Relaxed structures from a DFT study of a regular As-As bond near the interface of Al2O3 on As-terminated In0.5Ga0.5As(001)

They can include metastable forms and reference structures, such as a clean host or a free molecule. Learned potentials proposed many of the starting structures, and made any amorphous part.

A reaction's end (Al58As56FGa24H5In24O81), relaxed in r2SCAN:
249
Lattice="11.849 0 0 0 11.7451 0 -0.5169 -0.4714 31.2563" pbc="T T T"
As 0.926 0.723 0.211
As 7.801 1.926 0.222
As 4.135 4.697 0.207
As 8.101 7.741 0.252
As 10.627 4.816 0.399
H 5.231 5.733 0.411
As 0.654 6.469 0.496
As 3.369 9.263 0.622
As 9.596 9.683 0.657
In 5.724 8.699 1.537
In 11.796 2.735 1.551
Ga 2.628 11.42 1.587
In 5.707 2.97 1.746
Ga 8.543 11.67 1.848
Ga 2.607 5.684 1.909
Ga 8.997 5.94 1.857
In 11.702 8.587 1.887
As 4.088 1.281 3.006
As 10.072 1.387 3.126
As 7.392 4.43 3.14
As 4.158 7.167 3.197
As 7.194 10.124 3.231
As 1.395 4.088 3.305
As 1.378 10.125 3.32
As 10.127 7.278 3.517
Ga 8.674 2.826 4.601
Ga 2.833 2.697 4.677
In 5.698 5.713 4.715
Ga 2.789 8.624 4.688
In 11.571 11.608 4.689
In 5.631 11.661 4.657
In 11.706 5.63 4.783
Ga 8.631 8.726 4.781
As 1.409 1.28 6.142
As 7.308 1.35 6.091
As 4.152 4.181 6.169
As 10.014 4.22 6.175
As 1.438 7.17 6.178
As 7.271 7.214 6.185
As 4.11 10.138 6.155
As 10.017 10.165 6.211
Ga 8.655 -0.099 7.614
In 11.666 2.766 7.614
Ga 2.782 5.685 7.609
Ga 8.66 5.739 7.619
In 11.65 8.644 7.627
Ga 2.746 11.57 7.638
In 5.749 2.759 7.661
In 5.703 8.696 7.664
As 4.129 1.288 9.11
As 10.048 1.319 9.077
As 1.399 4.257 9.08
As 7.314 4.279 9.109
As 4.117 7.162 9.076
As 10.028 7.192 9.097
As 1.392 10.112 9.11
As 7.32 10.176 9.101
Ga 2.767 2.791 10.539
Ga 8.711 2.809 10.528
Ga 2.754 8.604 10.55
In 5.74 -0.142 10.622
In 11.64 -0.145 10.56
In 5.688 5.727 10.59
In 11.613 5.693 10.556
Ga 8.678 8.699 10.566
As 1.373 1.372 11.997
As 7.357 1.399 12.028
As 1.352 7.157 12.013
As 7.292 7.219 12.015
As 4.164 10.036 11.999
As 4.112 4.227 12.064
As 10.064 4.196 12.054
As 10.063 10.153 12.051
Ga 2.78 -0.167 13.308
Ga 8.648 5.704 13.407
Ga 8.75 -0.027 13.487
Ga 2.662 5.66 13.488
In -0.199 8.647 13.515
In -0.176 2.781 13.61
In 5.787 2.835 13.566
In 5.739 8.633 13.607
As 4.128 1.239 14.79
As 1.415 10.243 14.822
As 3.995 7.104 14.937
As 9.958 7.133 14.874
As 7.402 10.269 14.894
As 1.379 4.241 15.145
As 7.312 4.416 15.06
As 10.117 1.331 15.15
Ga 8.771 8.774 16.315
Ga 2.842 8.853 16.273
In 5.612 -0.207 16.375
Ga 2.776 2.517 16.414
Ga 8.691 2.923 16.468
In 11.517 5.782 16.483
In -0.098 -0.238 16.625
In 5.512 5.717 16.582
As 0.746 7.969 17.504
As 6.574 7.972 17.511
H 8.412 0.32 17.733
As 2.118 0.576 17.784
As 7.309 1.361 17.768
As 4.558 3.51 17.753
As 10.63 9.456 17.929
As 4.654 9.594 17.865
As 9.982 4.511 18.243
H 1.067 7.675 18.956
Al 3.011 3.971 19.434
O 9.617 -0.218 19.726
O 1.41 4.685 19.744
O 6.88 5.912 19.821
Al -0.163 3.769 19.856
Al 6.923 7.862 19.904
O 0.006 1.983 19.958
Al 8.635 5.723 19.967
Al 1.581 1.077 20.075
Al 7.472 1.762 20.193
O 6.947 9.638 20.176
O 4.54 0.376 20.304
O 8.779 7.499 20.392
Al 10.411 1.073 20.49
O 9.141 2.354 20.516
Al 8.347 10.687 20.501
O 2.751 2.516 20.637
O 3.827 5.183 20.551
Al 5.643 10.848 20.633
O 6.107 2.817 20.703
Al 4.506 1.988 20.752
Al 5.479 5.768 20.875
O 7.146 0.185 20.956
Al 2.137 5.862 21.035
O 5.463 7.537 21.086
O 1.16 -0.099 21.278
O 2.646 7.537 21.405
O 11.152 3.888 21.584
O 8.744 4.973 21.596
O 0.396 6.412 21.594
Al 9.862 8.26 21.647
O -0.287 8.914 21.839
O 9.15 9.889 21.858
Al 9.343 3.341 22.013
Al 4.152 8.341 22.012
O 4.742 10.059 22.014
O 10.513 0.761 22.269
O 6.244 5.149 22.402
Al 1.096 7.872 22.389
Al 0.678 10.422 22.364
O 4.419 2.673 22.489
Al 6.185 3.348 22.457
O 1.994 4.781 22.493
O 7.803 2.569 22.642
Al 0.193 5.01 22.622
Al 2.722 3.218 22.746
Al 7.931 5.919 22.912
O 9.303 7.173 22.973
O 1.958 9.416 23.029
Al 9.76 10.869 23.199
Al 11.423 1.86 23.335
O 1.252 2.433 23.303
Al 4.8 10.992 23.584
O 5.901 0.761 23.739
O 10.111 3.017 23.671
O 4.118 7.74 23.717
O 11.435 10.753 23.806
O 8.488 0.036 23.99
Al 7.483 1.491 24.008
O 3.547 0.528 24.13
O 1.247 7.317 24.088
O 7.106 7.085 24.221
O 6.119 3.17 24.305
O -0.394 5.187 24.309
Al 4.649 1.954 24.434
O 8.32 4.871 24.375
O 6.142 10.017 24.357
O 9.089 9.448 24.49
O 3.235 3.312 24.612
Al 8.834 7.728 24.61
Al 2.601 8.589 24.565
Al 5.411 7.213 24.788
Al 9.966 4.316 24.894
O 3.789 9.986 24.865
Al 7.736 10.444 24.916
O -0.026 1.415 25.016
Al 6.686 4.643 25.098
Al 1.539 2.397 25.209
O 5.127 5.502 25.261
Al 0.83 6.093 25.314
Al -0.108 -0.279 25.391
Al 3.054 -0.289 25.702
O 7.905 1.671 25.804
Al 3.618 4.628 25.803
O 2.489 5.908 25.933
O 9.593 6.969 25.945
O 1.378 10.749 25.93
Al 5.351 9.873 26.006
O 0.988 3.694 26.233
O 2.47 1.313 26.286
O 4.957 1.98 26.258
O 5.341 8.109 26.326
O 2.254 8.445 26.32
O 9.868 3.465 26.437
O 10.322 0.032 26.455
Al 9.548 1.669 26.574
O 7.168 10.217 26.55
O 6.826 4.108 26.745
Al 6.569 2.341 26.769
O 0.31 6.704 26.902
O 4.447 11.112 26.925
Al 10.6 7.552 27.24
O 11.168 9.247 27.239
Al 1.161 9.566 27.339
O 3.526 3.861 27.444
Al 3.515 2.039 27.534
Al 2.156 6.989 27.466
Al 1.109 3.654 27.972
Al 10.644 10.817 27.962
Al 5.215 7.633 28.06
O 3.844 6.533 28.244
Al 7.758 10.016 28.205
O 9.385 1.926 28.347
Al 9.698 3.707 28.287
Al 6.767 4.862 28.339
O 6.917 2.086 28.448
O 6.61 6.6 28.421
O 8.464 8.459 28.35
O 0.464 11.139 28.352
O 1.853 2.134 28.614
O 11.358 4.1 28.678
O 1.695 5.285 28.701
O 1.764 8.43 28.653
O 9.099 11.108 28.724
O 8.476 4.918 28.751
O 10.364 6.753 28.833
O 4.713 9.154 28.826
Al 4.772 11.217 28.755
O 4.458 1.364 28.902
O 6.631 11.215 28.874
Al 3.622 4.899 28.967
Al 8.463 6.859 29.089
O 2.93 11.017 29.126
Al 8.006 0.8 29.154
O 5.425 4.137 29.218
Al 1.551 0.456 29.327
Al -0.068 5.729 29.336
Al 3.042 9.27 29.58
Al 5.658 2.396 29.692
H 9.465 9.485 30.486
F 4.968 11.212 30.786
H 5.786 0.001 31.043

A reaction's end (Al58As56FGa24H5In24O81), relaxed in r2SCAN:
249
Lattice="11.849 0 0 0 11.7451 0 -0.5169 -0.4714 31.2563" pbc="T T T"
F 6.368 7.804 0.039
As 0.897 0.829 0.2
As 7.945 2.146 0.246
As 4.11 4.731 0.206
H 8.829 9.159 0.169
As 10.497 4.888 0.442
H 5.205 5.763 0.412
As 0.572 6.515 0.467
As 3.226 9.455 0.613
As 9.863 10.157 0.634
In 11.699 2.736 1.611
In 5.465 8.785 1.636
In 5.669 2.967 1.666
Ga 2.54 11.548 1.657
Ga 8.495 0.153 1.772
In 11.67 8.645 1.85
Ga 2.527 5.705 1.866
Ga 8.881 5.807 2.178
As 4.058 1.334 3.028
As 7.216 10.154 3.087
As 10.011 1.443 3.227
As 4.036 7.17 3.231
As 1.313 4.149 3.297
As 7.275 4.305 3.291
As 1.312 10.157 3.353
As 10.087 7.373 3.515
In 5.629 11.628 4.593
Ga 2.762 2.736 4.676
Ga 8.617 2.806 4.738
In 5.609 5.733 4.748
Ga 2.714 8.654 4.728
In 11.517 11.625 4.732
In 11.634 5.694 4.797
Ga 8.558 8.787 4.769
As 7.237 1.303 6.138
As 4.086 10.163 6.145
As 1.366 1.309 6.155
As 4.069 4.203 6.194
As 9.972 4.267 6.214
As 1.375 7.195 6.216
As 7.219 7.245 6.174
As 9.948 10.185 6.235
In 11.627 2.795 7.632
Ga 2.72 5.705 7.643
Ga 8.608 5.775 7.639
Ga 2.719 11.595 7.637
Ga 8.598 -0.103 7.664
In 5.686 2.767 7.663
In 5.658 8.715 7.67
In 11.586 8.668 7.651
As 4.088 1.299 9.131
As 10.01 1.335 9.087
As 1.355 4.269 9.114
As 7.265 4.289 9.106
As 4.079 7.178 9.087
As 9.978 7.211 9.125
As 1.359 10.132 9.108
As 7.272 10.17 9.137
Ga 8.672 2.824 10.532
In 5.701 -0.13 10.643
In 11.61 -0.129 10.565
Ga 2.732 2.801 10.561
In 5.651 5.736 10.596
In 11.569 5.709 10.577
Ga 2.716 8.62 10.556
Ga 8.637 8.706 10.601
As 1.343 1.376 12.012
As 7.33 1.408 12.037
As 1.322 7.169 12.023
As 7.256 7.216 12.035
As 4.129 10.04 12.011
As 4.085 4.236 12.077
As 10.028 4.2 12.066
As 10.039 10.165 12.061
Ga 2.751 -0.164 13.321
Ga 8.62 5.705 13.422
Ga 8.728 -0.018 13.496
Ga 2.637 5.669 13.496
In -0.224 8.658 13.527
In -0.202 2.788 13.619
In 5.764 2.844 13.576
In 5.708 8.637 13.619
As 4.112 1.237 14.793
As 1.396 10.244 14.839
As 9.938 7.136 14.88
As 7.382 10.27 14.897
As 3.972 7.104 14.952
As 1.363 4.242 15.15
As 7.296 4.413 15.073
As 10.102 1.331 15.159
Ga 8.754 8.777 16.319
Ga 2.826 8.854 16.29
In 5.596 -0.208 16.382
Ga 2.766 2.516 16.415
Ga 8.682 2.92 16.476
In 11.505 5.785 16.481
In -0.112 -0.237 16.64
In 5.5 5.716 16.588
As 0.731 7.967 17.512
As 6.563 7.97 17.511
H 8.409 0.305 17.722
As 4.568 3.492 17.744
As 2.116 0.573 17.789
As 7.308 1.348 17.77
As 10.616 9.454 17.935
As 4.647 9.593 17.876
As 9.991 4.496 18.237
H 1.046 7.665 18.964
Al 3.034 3.958 19.43
O 9.628 -0.231 19.719
O 1.434 4.674 19.73
Al -0.139 3.755 19.836
O 6.904 5.901 19.807
Al 6.944 7.853 19.898
O 0.027 1.967 19.964
Al 8.656 5.715 19.965
Al 1.603 1.063 20.087
Al 7.493 1.747 20.192
O 6.968 9.629 20.171
O 4.558 0.365 20.311
O 8.799 7.491 20.389
Al 10.43 1.053 20.484
O 9.163 2.338 20.502
O 3.852 5.175 20.54
Al 8.366 10.674 20.506
O 2.774 2.508 20.65
Al 5.665 10.837 20.634
Al 4.535 1.98 20.75
O 6.133 2.811 20.695
Al 5.507 5.756 20.866
O 7.166 0.173 20.962
Al 2.165 5.859 21.02
O 5.493 7.524 21.08
O 1.188 -0.111 21.293
O 2.678 7.531 21.405
O 11.168 3.895 21.551
O 8.766 4.97 21.596
O 0.424 6.409 21.569
Al 9.883 8.25 21.645
O -0.267 8.898 21.842
O 9.165 9.875 21.866
Al 9.368 3.333 21.987
Al 4.189 8.324 22.012
O 4.781 10.043 22.022
O 10.536 0.726 22.258
O 6.273 5.143 22.393
Al 1.122 7.854 22.391
Al 0.689 10.404 22.369
O 4.452 2.671 22.485
Al 6.216 3.345 22.453
O 2.016 4.772 22.474
O 7.829 2.56 22.629
Al 0.215 5.005 22.591
Al 2.747 3.208 22.713
Al 7.955 5.911 22.919
O 9.327 7.172 22.978
O 1.965 9.396 23.042
Al 9.765 10.847 23.217
Al 11.456 1.827 23.313
O 1.277 2.428 23.281
O 10.143 2.986 23.624
Al 4.838 10.984 23.586
O 5.924 0.758 23.726
O 4.159 7.726 23.717
O 11.448 10.735 23.812
O 8.515 0.039 24.018
Al 7.502 1.49 24.003
O 3.573 0.522 24.108
O 1.299 7.259 24.075
O 7.134 7.08 24.217
O 6.161 3.156 24.304
O -0.371 5.166 24.278
Al 4.673 1.951 24.419
O 8.359 4.858 24.381
O 6.184 10.038 24.396
O 9.096 9.459 24.511
O 3.264 3.309 24.592
Al 8.845 7.738 24.608
Al 2.633 8.556 24.554
Al 10.008 4.268 24.845
Al 5.443 7.189 24.799
O 3.81 9.974 24.848
O 0.014 1.405 25
Al 7.766 10.466 24.993
Al 6.734 4.619 25.128
Al 1.566 2.41 25.181
O 5.176 5.478 25.248
Al 0.91 5.999 25.296
Al -0.084 -0.284 25.386
Al 3.063 -0.286 25.662
O 7.91 1.652 25.809
Al 3.674 4.611 25.792
O 2.58 5.921 25.919
O 1.401 10.757 25.94
O 9.593 7.018 25.965
Al 5.359 9.846 26.005
O 1.034 3.755 26.178
O 2.489 1.322 26.262
O 4.967 1.984 26.253
O 5.366 8.092 26.333
O 2.281 8.451 26.305
O 10.349 0.009 26.448
O 9.961 3.385 26.362
Al 9.553 1.624 26.563
O 7.167 10.219 26.63
Al 6.58 2.335 26.774
O 6.824 4.085 26.77
O 0.383 6.677 26.851
O 4.459 11.126 26.876
Al 10.709 7.531 27.177
O 11.201 9.244 27.232
Al 1.189 9.561 27.33
O 3.495 3.856 27.439
Al 2.228 6.993 27.447
Al 3.533 2.035 27.525
Al 1.2 3.692 27.932
Al 10.651 10.806 27.967
Al 5.292 7.621 28.093
Al 9.805 3.685 28.176
O 3.901 6.54 28.249
O 9.427 1.931 28.328
Al 7.711 10.023 28.319
O 6.938 2.049 28.443
Al 6.853 4.834 28.405
O 6.681 6.572 28.372
O 0.483 11.127 28.378
O 8.624 4.923 28.482
O 1.878 2.135 28.586
O 1.82 8.443 28.639
O 8.398 8.493 28.6
Al 4.782 11.229 28.647
O -0.416 4.108 28.65
O 1.742 5.33 28.684
O 9.078 11.142 28.692
O 10.451 6.791 28.779
O 4.738 9.18 28.795
O 4.485 1.349 28.895
Al 3.691 4.905 28.964
Al 8.565 6.805 29.038
O 6.576 11.209 29.029
Al 8.04 0.834 29.201
O 5.42 4.095 29.17
O 2.995 11.058 29.169
Al 1.569 0.477 29.327
Al -0.009 5.75 29.295
Al 3.085 9.292 29.578
Al 5.69 2.378 29.696
H 9.912 10.066 30.564
As 7.797 5.736 31.175

A reaction's end (Al58As56FGa24H5In24O81), relaxed in r2SCAN:
249
Lattice="11.849 0 0 0 11.7451 0 -0.5169 -0.4714 31.2563" pbc="T T T"
As 0.913 0.702 0.205
As 8.065 2.111 0.246
As 4.101 4.634 0.182
H 4.814 10.791 0.219
As 8.099 7.67 0.264
As 10.611 4.765 0.398
H 5.191 5.665 0.435
As 0.63 6.444 0.473
As 3.818 9.716 0.642
As 9.549 9.658 0.64
In 11.758 2.695 1.571
In 5.743 2.832 1.594
Ga 8.49 -0.001 1.701
In 5.857 8.488 1.733
Ga 2.526 11.535 1.748
Ga 2.56 5.598 1.871
Ga 8.983 5.869 1.87
In 11.62 8.541 1.874
As 4.105 1.296 3.042
As 10.059 1.324 3.125
As 7.347 4.345 3.09
As 4.096 7.083 3.195
As 7.253 10.153 3.224
As 1.369 4.052 3.316
As 1.336 10.048 3.314
As 10.098 7.229 3.529
Ga 8.665 2.788 4.575
Ga 2.837 2.698 4.694
In 5.703 5.644 4.69
Ga 2.78 8.596 4.697
In 5.633 11.618 4.657
In 11.557 11.571 4.688
In 11.69 5.602 4.793
Ga 8.635 8.726 4.78
As 1.407 1.249 6.127
As 7.302 1.323 6.085
As 4.147 4.171 6.185
As 9.992 4.183 6.165
As 1.429 7.14 6.182
As 7.255 7.19 6.152
As 4.103 10.107 6.151
As 10.021 10.136 6.229
In 11.655 2.733 7.599
Ga 2.774 5.667 7.622
Ga 8.643 5.714 7.6
In 11.649 8.617 7.64
Ga 2.737 11.547 7.635
Ga 8.646 11.624 7.614
In 5.748 2.731 7.66
In 5.697 8.658 7.655
As 4.121 1.263 9.105
As 10.039 1.298 9.074
As 1.383 4.229 9.071
As 7.306 4.261 9.103
As 4.108 7.143 9.081
As 10.013 7.162 9.088
As 1.389 10.092 9.113
As 7.308 10.149 9.09
Ga 2.757 2.769 10.533
Ga 8.704 2.792 10.523
In 11.601 5.668 10.55
In 5.681 5.705 10.59
Ga 2.749 8.587 10.555
Ga 8.668 8.677 10.559
In 5.733 11.58 10.617
In 11.632 11.581 10.559
As 1.363 1.355 11.994
As 7.348 1.382 12.019
As 1.34 7.137 12.006
As 7.283 7.201 12.012
As 4.157 10.02 12
As 10.051 10.133 12.043
As 4.101 4.205 12.057
As 10.054 4.177 12.053
Ga 2.772 -0.18 13.307
Ga 8.64 5.687 13.405
Ga 8.741 -0.042 13.482
Ga 2.654 5.64 13.482
In -0.209 8.63 13.508
In -0.184 2.764 13.609
In 5.779 2.818 13.562
In 5.734 8.618 13.607
As 4.12 1.226 14.787
As 1.401 10.23 14.814
As 3.987 7.086 14.929
As 9.948 7.12 14.869
As 7.393 10.258 14.892
As 10.107 1.317 15.148
As 1.369 4.228 15.141
As 7.302 4.402 15.055
Ga 2.835 8.842 16.258
Ga 8.761 8.762 16.311
In 5.603 -0.218 16.376
Ga 2.768 2.505 16.411
Ga 8.681 2.912 16.468
In 11.508 5.772 16.479
In -0.106 -0.25 16.623
In 5.507 5.709 16.581
As 0.739 7.959 17.496
As 6.564 7.967 17.508
H 8.403 0.312 17.734
As 2.11 0.564 17.781
As 7.299 1.353 17.771
As 4.546 3.507 17.751
As 10.621 9.444 17.923
As 4.635 9.582 17.852
As 9.972 4.513 18.24
H 1.064 7.667 18.948
Al 3.007 3.987 19.434
O 9.622 -0.207 19.717
O 1.406 4.703 19.743
O 6.875 5.931 19.821
Al -0.164 3.781 19.853
Al 6.918 7.88 19.906
O 0.008 1.995 19.954
Al 8.629 5.739 19.965
Al 1.58 1.086 20.07
Al 7.474 1.772 20.197
O 6.946 9.657 20.174
O 4.556 0.383 20.298
O 8.778 7.515 20.391
Al 10.412 1.084 20.485
O 9.142 2.366 20.509
O 3.822 5.201 20.547
Al 8.356 10.698 20.498
O 2.75 2.523 20.62
Al 4.504 1.997 20.741
O 6.106 2.827 20.695
Al 5.659 10.868 20.668
Al 5.473 5.79 20.876
O 7.162 0.197 20.971
Al 2.132 5.881 21.036
O 5.458 7.558 21.089
O 1.172 -0.087 21.279
O 2.646 7.551 21.42
O 11.147 3.907 21.576
O 8.739 4.988 21.593
O 0.394 6.434 21.601
Al 9.873 8.271 21.645
O -0.278 8.931 21.851
O 9.159 9.9 21.853
Al 9.342 3.356 22.004
Al 4.15 8.358 22.026
O 4.748 10.075 22.033
O 10.516 0.771 22.262
Al 6.185 3.363 22.446
O 6.242 5.166 22.396
Al 1.1 7.886 22.412
Al 0.692 10.437 22.372
O 4.412 2.684 22.478
O 1.987 4.793 22.489
O 7.803 2.582 22.632
Al 0.185 5.027 22.619
Al 2.72 3.234 22.745
Al 7.93 5.938 22.911
O 9.319 7.182 22.97
O 1.966 9.429 23.05
Al 9.767 10.876 23.202
Al 11.42 1.867 23.335
O 1.25 2.442 23.3
Al 4.801 11 23.61
O 5.901 0.773 23.718
O 10.109 3.029 23.66
O 4.121 7.76 23.731
O 11.448 10.78 23.808
O 8.493 0.051 23.986
Al 7.48 1.501 24
O 3.552 0.535 24.144
O 1.245 7.33 24.111
O 7.117 7.122 24.199
O 6.117 3.183 24.285
O -0.4 5.2 24.306
Al 4.652 1.966 24.417
O 8.316 4.89 24.375
O 6.144 10.04 24.382
O 9.102 9.468 24.477
O 3.235 3.337 24.6
Al 8.843 7.75 24.6
Al 2.605 8.604 24.593
Al 5.43 7.243 24.789
Al 9.962 4.324 24.883
O 3.794 9.998 24.901
Al 7.746 10.459 24.921
O -0.035 1.44 25.024
Al 6.687 4.638 25.099
Al 1.533 2.425 25.199
O 5.146 5.525 25.25
Al 0.836 6.083 25.327
Al -0.095 -0.26 25.396
Al 3.072 -0.27 25.734
O 7.894 1.673 25.803
Al 3.633 4.659 25.784
O 2.505 5.938 25.932
O 9.592 7 25.945
O 1.387 10.769 25.949
Al 5.366 9.898 26.051
O 4.958 2.001 26.231
O 0.99 3.74 26.213
O 2.461 1.343 26.273
O 5.356 8.123 26.333
O 10.322 0.029 26.446
O 9.867 3.468 26.42
O 2.253 8.463 26.354
Al 9.547 1.668 26.556
O 7.198 10.21 26.555
O 6.821 4.1 26.741
Al 6.562 2.331 26.789
O 0.315 6.701 26.918
O 4.469 11.146 26.963
Al 10.611 7.565 27.234
O 11.184 9.253 27.257
O 3.531 3.896 27.42
Al 1.172 9.592 27.368
Al 3.515 2.087 27.492
Al 2.169 6.994 27.479
Al 1.105 3.678 27.957
Al 10.646 10.827 27.961
Al 5.24 7.626 28.06
Al 7.771 10.044 28.218
O 9.4 1.926 28.326
Al 9.7 3.704 28.269
Al 6.774 4.837 28.342
O 3.856 6.539 28.252
O 6.628 6.579 28.4
O 8.435 8.472 28.386
O 0.456 11.161 28.361
O 6.932 2.135 28.474
O 1.832 2.16 28.597
O 11.354 4.12 28.661
O 8.486 4.913 28.744
O 1.699 5.305 28.691
O 1.778 8.436 28.696
O 4.449 1.474 28.842
O 10.352 6.767 28.824
O 4.749 9.126 28.847
O 9.129 11.109 28.751
O 6.68 11.288 28.829
Al 4.809 -0.389 28.852
Al 3.643 4.899 28.959
Al 8.449 6.851 29.059
O 2.913 11.033 29.078
Al 8.025 0.817 29.166
O 5.423 4.159 29.238
Al 1.557 0.48 29.312
Al -0.067 5.751 29.299
Al 3.091 9.303 29.521
Al 5.66 2.402 29.723
H 9.453 9.369 30.464
F 4.981 -0.163 30.603

A reaction's end (Al58As56FGa24H5In24O81), relaxed in r2SCAN:
249
Lattice="11.849 0 0 0 11.7451 0 -0.5169 -0.4714 31.2563" pbc="T T T"
As 8.026 2.156 0.16
As 4.195 4.737 0.214
As 7.997 7.42 0.195
As 10.713 4.84 0.343
As 0.717 6.521 0.295
As 1.002 0.866 0.424
H 5.314 5.75 0.387
H 8.872 8.576 0.642
As 3.503 9.393 0.65
As 10.988 10.967 0.62
In 5.872 8.688 1.479
In 5.816 2.961 1.636
Ga 8.814 0.252 1.701
In 0.05 8.644 1.747
In 11.735 2.935 1.786
Ga 2.648 5.816 1.816
Ga 9.04 5.851 1.832
Ga 2.763 11.413 1.797
As 4.191 1.364 3.017
As 7.472 10.246 2.975
As 7.446 4.405 3.149
As 4.247 7.243 3.161
As 10.152 1.515 3.32
As 1.534 4.243 3.322
As 10.198 7.39 3.335
As 1.46 10.104 3.416
In 5.846 11.672 4.519
Ga 2.933 2.793 4.689
Ga 8.724 2.94 4.715
In 5.784 5.778 4.676
In 11.765 5.801 4.718
Ga 2.95 8.676 4.732
Ga 8.75 8.826 4.665
In 11.692 11.658 4.754
As 1.517 1.372 6.149
As 7.371 1.389 6.104
As 7.379 7.311 6.105
As 4.287 10.232 6.114
As 4.25 4.266 6.171
As 10.119 4.37 6.174
As 1.53 7.245 6.18
As 10.088 10.209 6.203
Ga 2.877 -0.102 7.61
Ga 8.729 -0.053 7.616
In -0.11 2.858 7.601
Ga 2.851 5.744 7.611
Ga 8.738 5.851 7.605
In -0.117 8.708 7.63
In 5.816 8.748 7.639
In 5.819 2.814 7.665
As 4.207 1.353 9.124
As 10.121 1.389 9.055
As 1.47 4.321 9.087
As 7.392 4.356 9.082
As 4.201 7.23 9.054
As 10.101 7.271 9.107
As 1.491 10.191 9.08
As 7.398 10.227 9.109
In -0.135 -0.085 10.538
Ga 2.825 2.846 10.549
Ga 8.771 2.872 10.515
Ga 2.827 8.665 10.532
In 5.808 -0.094 10.626
In 11.668 5.747 10.559
In 5.752 5.779 10.578
Ga 8.748 8.76 10.584
As 1.425 1.426 12.001
As 7.416 1.459 12.023
As 1.413 7.219 11.998
As 7.349 7.268 12.016
As 4.222 10.089 11.998
As 10.134 10.218 12.049
As 10.112 4.25 12.055
As 4.17 4.285 12.062
Ga 2.825 -0.123 13.31
Ga 8.688 5.745 13.42
Ga 8.8 0.023 13.489
Ga 2.704 5.71 13.483
In -0.15 8.686 13.514
In -0.142 2.824 13.615
In 5.827 2.876 13.569
In 5.785 8.672 13.608
As 4.165 1.28 14.796
As 1.456 10.286 14.821
As 4.034 7.146 14.935
As 10.002 7.174 14.882
As 7.446 10.309 14.893
As 1.41 4.288 15.143
As 7.343 4.453 15.072
As 10.146 1.378 15.159
Ga 8.807 8.813 16.326
Ga 2.873 8.888 16.273
In 5.651 -0.173 16.377
Ga 2.794 2.553 16.414
Ga 8.711 2.958 16.493
In 11.539 5.807 16.508
In -0.075 -0.207 16.618
In 5.527 5.746 16.591
As 0.779 8.002 17.508
As 6.601 7.998 17.519
H 8.434 0.353 17.76
As 2.124 0.613 17.793
As 7.325 1.39 17.787
As 4.546 3.551 17.775
As 10.664 9.492 17.94
As 4.684 9.628 17.863
As 9.981 4.522 18.255
H 1.115 7.725 18.961
Al 2.969 3.961 19.453
O 9.577 -0.255 19.776
O 1.366 4.671 19.775
O 6.835 5.901 19.829
Al -0.2 3.746 19.899
Al 6.885 7.844 19.922
O -0.036 1.957 19.988
Al 8.593 5.703 19.972
Al 1.538 1.052 20.091
Al 7.44 1.748 20.227
O 6.903 9.611 20.224
O 4.48 0.342 20.335
O 8.745 7.478 20.391
Al 10.375 1.04 20.534
O 9.114 2.333 20.538
Al 8.298 10.664 20.548
O 2.706 2.495 20.647
O 3.778 5.168 20.575
O 6.053 2.789 20.715
Al 5.59 10.818 20.66
Al 4.455 1.956 20.773
Al 5.432 5.747 20.885
O 7.093 0.166 20.971
Al 2.086 5.84 21.075
O 5.415 7.513 21.108
O 1.106 -0.141 21.281
O 2.592 7.508 21.47
O 11.114 3.87 21.623
O 8.69 4.943 21.594
O 0.344 6.38 21.654
Al 9.814 8.223 21.661
O -0.343 8.876 21.871
O 9.095 9.845 21.899
Al 9.303 3.323 22.039
O 4.687 10.025 22.043
Al 4.11 8.302 22.058
O 10.464 0.737 22.313
O 6.196 5.121 22.408
Al 0.617 10.389 22.382
O 4.363 2.645 22.502
Al 6.137 3.317 22.466
O 1.957 4.755 22.524
Al 1.03 7.833 22.462
O 7.754 2.524 22.639
Al 0.16 4.977 22.688
Al 2.669 3.189 22.766
Al 7.873 5.884 22.914
O 9.228 7.142 22.975
O 1.88 9.381 23.082
O 1.191 2.412 23.328
Al 9.695 10.793 23.26
Al 11.357 1.848 23.374
Al 4.736 10.964 23.608
O 5.835 0.733 23.731
O 10.057 3.014 23.702
O 4.069 7.714 23.77
O 11.378 10.712 23.839
O 8.405 -0.046 24.01
Al 7.435 1.426 23.991
O 3.477 0.51 24.132
O 1.163 7.287 24.178
O 6.06 3.146 24.299
O 7.051 7.032 24.275
Al 4.594 1.935 24.427
O 8.262 4.836 24.363
O 11.433 5.149 24.375
O 6.067 10 24.405
O 3.18 3.292 24.622
Al 8.795 7.655 24.632
Al 2.539 8.546 24.605
O 9.018 9.385 24.563
Al 9.907 4.331 24.933
Al 5.358 7.191 24.864
O 3.699 9.961 24.888
Al 7.663 10.386 24.997
O -0.081 1.395 25.054
Al 6.62 4.631 25.08
Al 1.485 2.391 25.225
O 5.056 5.471 25.277
Al -0.177 -0.306 25.417
Al 0.741 6.081 25.46
Al 2.967 -0.291 25.694
O 7.866 1.627 25.773
Al 3.546 4.611 25.819
O 9.671 6.842 25.871
O 2.446 5.92 26.011
Al 5.253 9.847 26.038
O 1.306 10.752 26.005
O 4.907 1.955 26.247
O 2.408 1.312 26.311
O 0.989 3.706 26.251
O 10.23 -0.013 26.443
O 9.831 3.426 26.446
O 5.289 8.097 26.388
O 2.173 8.418 26.361
Al 9.497 1.642 26.563
O 7.054 10.172 26.627
Al 6.531 2.303 26.718
O 6.802 4.051 26.699
O 4.364 11.173 26.869
O 0.244 6.636 27.14
O 11.116 9.244 27.189
Al 10.306 7.645 27.317
Al 1.061 9.505 27.339
Al 3.506 2.012 27.531
O 3.506 3.83 27.46
Al 2.22 7.002 27.544
Al 10.504 10.769 27.944
Al 1.134 3.639 27.992
O 8.703 8.343 28.044
Al 5.301 7.73 28.194
O 9.377 1.844 28.342
Al 9.713 3.633 28.307
Al 6.772 4.767 28.295
O 6.65 6.493 28.274
O 3.897 6.584 28.349
Al 7.617 9.824 28.292
O 6.885 2.036 28.388
O 0.295 11.127 28.449
O 11.373 4.11 28.627
Al 4.674 11.201 28.643
O 1.788 2.106 28.665
O 1.77 5.256 28.692
O 1.662 8.446 28.708
O 4.406 9.268 28.669
O 8.948 10.989 28.72
O 8.461 4.798 28.751
O 4.423 1.343 28.922
O 10.256 6.685 28.857
O 6.484 11.218 28.942
Al 3.661 4.904 28.972
Al -0.033 5.839 28.973
Al 8.405 6.77 28.997
Al 7.898 0.71 29.125
O 5.426 4.088 29.202
F 6.597 8.696 29.188
O 2.835 11.121 29.218
Al 1.415 0.457 29.304
Al 2.907 9.352 29.597
Al 5.669 2.35 29.665
H 10.245 10.13 30.434
